Calculations on vanadium mononitride (No. 225) (sheared along [110] on (001), cell otherwise free to relax) with r2SCAN (remark: in r2SCAN the structure is unstable, or nearly so, even before it's strained; run without spin, though a magnetic state lies lower at the highest stress) yield a strain energy at 21% shear strain of 138.6 meV atom⁻¹, a strain energy at 24.5% shear strain of 182.1 meV atom⁻¹, a strain energy at 28% shear strain of 232.2 meV atom⁻¹, a strain energy at 31.5% shear strain of 288.4 meV atom⁻¹, a strain energy at 35% shear strain of 350.4 meV atom⁻¹ and a strain energy at 38.5% shear strain of 415.6 meV atom⁻¹.

With r2SCAN, we obtain for Ti₂AlN (titanium aluminum nitride) (No. 194) (MAX phase, [0001] uniaxial tension, transverse stresses relaxed) an elastic strain energy per atom under a tensile strain of 15% of 199.4 meV atom⁻¹, an elastic strain energy per atom under a tensile strain of 17.5% of 257.4 meV atom⁻¹, an elastic strain energy per atom under a tensile strain of 20% of 317.5 meV atom⁻¹, an elastic strain energy per atom under a tensile strain of 22.5% of 377.9 meV atom⁻¹ and an elastic strain energy per atom under a tensile strain of 25% of 437.1 meV atom⁻¹.

With r2SCAN, we obtain for tungsten (No. 223) (A15-type structure, fully relaxed shear deformation in the (001)[110] system) (remark: past the first instability in r2SCAN) a strain energy at 28% shear strain of 374.0 meV atom⁻¹.

Calculations on cobalt aluminide (No. 221) (compressed along the [111] axis, cell otherwise free to relax) with r2SCAN yield a deformation energy (12% compressive strain) of 290.6 meV atom⁻¹, a deformation energy (14% compressive strain) of 422.4 meV atom⁻¹ and a deformation energy (16% compressive strain) of 589.2 meV atom⁻¹.

Calculations on AlSb (F-43m) (in shear on (111) along [1-10], other stresses relaxed) with r2SCAN yield a strain energy at 21% shear strain of 100.1 meV atom⁻¹, a strain energy at 24.5% shear strain of 132.2 meV atom⁻¹, a strain energy at 28% shear strain of 166.4 meV atom⁻¹, a strain energy at 31.5% shear strain of 201.6 meV atom⁻¹ and a strain energy at 35% shear strain of 236.7 meV atom⁻¹.

With PBEsol, we obtain for nickel (No. 225) (sheared along [110] on (001), cell otherwise free to relax) a strain energy at 1.4% shear strain of 1.0 meV atom⁻¹, a strain energy at 3.5% shear strain of 5.9 meV atom⁻¹, a strain energy at 7% shear strain of 23.1 meV atom⁻¹, a strain energy at 10.5% shear strain of 49.9 meV atom⁻¹ and a strain energy at 14% shear strain of 84.2 meV atom⁻¹.

Calculations on an ordered alloy with N substituting for 1 of 8 As atoms in gallium(III) arsenide (No. 216) (Ga₈As₇N (F-43m), uncharged cell, stretched in the [111] direction with all other strains free to relax) with r2SCAN (remark: the structure may change to another form before the highest stress) yield an elastic strain energy per atom under a tensile strain of 20.3% of 181.9 meV atom⁻¹ and an elastic strain energy per atom under a tensile strain of 21.6% of 198.2 meV atom⁻¹.